{"formula": "zirconium molybdenum silicide (Zr5MoSi4)", "sg": "P4/m, #83", "xc": "PET-OMAD-S (machine-learned potential)", "elastic tensor component C44 [GPa]": 101.1, "Hill-averaged Poisson ratio": 0.245, "longitudinal sound speed in the polycrystalline material [km/s]": 6.316, "speed of sound (shear waves, polycrystal) [km/s]": 3.671, "Debye temperature (elastic) [K]": 467.4}
{"formula": "Ta-Pd compound TaPd3", "sg": "R-3m, #166", "xc": "r2SCAN", "a-axis length [Å]": 5.568, "length of lattice vector c [Å]": 6.830, "density ρ [g/cm3]": 13.59, "mean nearest-neighbor separation [Å]": 2.784, "mean Ta–neighbor distance (12 nearest neighbors) [Å]": 2.785}
{"formula": "In3NAs2", "sg": "P3m1, #156", "case": "+3% uniaxial strain along [0001]", "xc": "r2SCAN", "near-Fermi-level density of states (DOS, window half-width ≈ 0.2 eV) [states/eV per atom]": 0.125, "energy relative to the unstrained structure [meV/atom]": 7.310, "σ (uniaxial, tension positive) [GPa]": 3.328}
{"formula": "Ga2Al2N3P", "sg": "Cmm2, #35", "xc": "vdW-DF-cx", "remark": "doubtful: it includes the strain energy of another functional's geometry", "ΔEf [eV atom⁻¹]": -0.78}